Simulation summary

Compound; Symmetry; System; Method; Remark; Result
rutile (titania); -; osmium substituting for titanium, charge 0, spin 1, about D2h symmetry, nucleus: O with 3 Ti at 1.95 to 1.97 Å, 4.08 Å from the atom with the most spin, mean of 8 alike; hybrid DFT (HSE06); -; "principal ¹⁷O hyperfine value (smallest in size) 0.02 MHz; principal ¹⁷O hyperfine value (middle in size) 0.04 MHz; principal ¹⁷O hyperfine value (largest in size) -0.81 MHz; core-polarization part of the isotropic ¹⁷O hyperfine coupling 0.11 MHz"
tetragonal P42/nmc ZrO2 with Ge and Ce substituting 3.12% and 3.12% of the cations, respectively; -; fully relaxed, single Zr30GeCeO64 SQS; r2SCAN+rVV10; -; "effective coordination number of O 3.2; mean bond length of O 2.136 Å"
diffusion of the Si self-interstitial along the (114)[1-10] symmetric tilt grain boundary in C11b MoSi2; -; -; DFT-PBEsol; not checked against measurements; segregation energy from the same defect in bulk MoSi2 (negative if bound) -3.25 eV
4H-SiC; P63mc; Be on Si's site next to Mg on Si's site, 4H polytype, charge 0, spin 1, on the hexagonal site of Si and the hexagonal site of Si, about C1 symmetry, nucleus: C with 4 Si at 1.88 to 1.90 Å, 2.91 Å from the atom with the most spin; DD-PBE0 on HSE06 geometries; may be spin-contaminated; "isotropic ¹³C hyperfine coupling a 5.27 MHz; axial ¹³C hyperfine coupling b (A∥ = a + 2b) 5.06 MHz; net spin on the atom (in its Voronoi cell) 0.089 electrons"
bilayer of a-Al2O3 on top of a-In3GaZn2O8; -; "In atom (bonded to 5 O at 2.04 to 2.48 Å; 4.1 Å from the defect's centre; 1.1 Å into the amorphous In3GaZn2O8 from the interface) at an O vacancy with added H (charge +3; 1.2 Å into the amorphous In3GaZn2O8 from the interface) in a stack"; PBEsol ΔSCF on HSE06 geometries; "atoms' shifts narrowly missed their lab check; one small model of the interface; includes a wider rearrangement of the stack; atoms move off their sites; the passivant doesn't stay bonded at the defect; a final state kept from drawing electrons into an empty level"; "core-level In 3d binding-energy shift (relative to the mean line inside the amorphous In3GaZn2O8 without the defect) 1.09 eV; initial-state part of the In 3d shift (relative to the mean line inside the amorphous In3GaZn2O8 without the defect) 1.10 eV; final-state (screening) part of the In 3d shift (relative to the mean line inside the amorphous In3GaZn2O8 without the defect) -0.01 eV"
α-cristobalite SiO2(101) slab bearing 4.9 NH2 per square nanometer of surface; -; band of the antisymmetric N-H stretch of NH2 bonded to Si (2 modes per cell) at the reacting site after the step N-H* + HfCl4 → N-HfCl3* + HCl, A_cell = 1.6 nm²; HSE06-D3(BJ); "one of several forms of this termination; the product may have lower forms"; mean length of the stretching bonds 1.012 Å
missing oxygen atom with 2 added hydrogen atoms near the monolayer-WS2/amorphous-HfO2 interface; -; 1.1 angstroms inside the HfO2 (amorphous) from interface 1; HSE06+D3(BJ); "one site in one model; the defect moves or rebonds away from this site; a lower structure may be missing; the passivant doesn't stay bonded at the defect; not checked against measurements"; "binding energy (positive if bound) relative to 2 free H atoms (Fermi level at the VBM of monolayer WS2) 7.86 eV; binding energy (positive if bound) relative to 2 free H atoms (Fermi level at mid-gap of monolayer WS2) 5.79 eV"
amorphous Si3N4 with 4.3 NH2 and 4.3 NH per nm²; -; "O atom (in a molecule with no bond to the surface; bonded to H and C; accepting an H bond from N, donating an H bond to N) of intact adsorbed MeOH, coverage 0.86 per nm²"; r2SCAN on r2SCAN+rVV10 geometries; "one small patch, and a learned potential made the glass; the surface is metastable, as it has a lower form"; "Bader charge of O (ground state) -1.23 e; Bader charge of O (with the core hole, counting its charge) -0.97 e; adsorbate's gain of Bader electrons with the core hole (which overstates the charge transfer) 0.14"